Calculated properties

We ran rev-vdW-DF2 on solid Ga(C8H19N2)Cl2 (C8H19N2 has SMILES CN(C)CC[N-]C(C)(C)C) (molecular crystal, space group P21, 2 formula units per primitive cell, hypothetical packing copied from the Al analogue) and found that its crystal density is 1.515 g cm⁻³ and its length of the crystallographic unique axis is 9.153 Å.